Calculated properties

D019 TiAl3 by vdW-DF (remark: doubtful: it includes the strain energy of another functional's geometry) → formation energy per atom -0.31 eV atom⁻¹; vs measured: TiAl3 (I4/mmm): formation enthalpy -146.44 kJ/mol, or -0.37944 eV/atom (298 K)
Si3H12GaN in R3m by vdW-DF2 → formation energy per atom -0.09 eV atom⁻¹
BaCF in C2/m by WC (remark: doubtful: it includes the strain energy of another functional's geometry) → formation energy per atom -1.87 eV atom⁻¹
NbPd2 in Immm by DFT-LDA (remark: doubtful: it includes the strain energy of another functional's geometry) → formation energy per atom -0.46 eV atom⁻¹
TiTa2AlC2 in P6_3/mmc by DFT (PBEsol) → formation energy per atom -0.74 eV atom⁻¹
Al7NP3As3 in R3m by PET-OMat-S+D3(BJ) (machine-learned potential) → formation energy per atom -0.46 eV atom⁻¹
LiBiOSe in P4/nmm by HSE06+D3(BJ) → formation energy per atom -1.18 eV atom⁻¹
Hf2InC in R3m by DFT (PBEsol) → formation energy per atom -0.75 eV atom⁻¹
Y2NiP in Amm2 by LAK (remark: doubtful: it includes the strain energy of another functional's geometry) → formation energy per atom -0.98 eV atom⁻¹
BaSrMgIn in F-43m by PET-OMat-S (machine-learned potential) → formation energy per atom -0.26 eV atom⁻¹
Mg2AuSn in P4/mmm by vdW-DF3-opt2 → formation energy per atom -0.38 eV atom⁻¹
NbWAl in Imma by PET-OMat-S (machine-learned potential) → formation energy per atom -0.10 eV atom⁻¹
MgCd2ZnSe4 in Pm by r2SCAN+D3(BJ) (remark: doubtful: it includes the strain energy of another functional's geometry) → formation energy per atom -0.92 eV atom⁻¹
SnGe5S2Te4 in Cm by DFT (PBEsol) → formation energy per atom -0.17 eV atom⁻¹
Ti2PtS4Se2 in C2/m by rVV10 → formation energy per atom -1.00 eV atom⁻¹
Zr2ZnC in R-3m by PET-MAD-S 1.6 (machine-learned potential) → formation energy per atom -0.65 eV atom⁻¹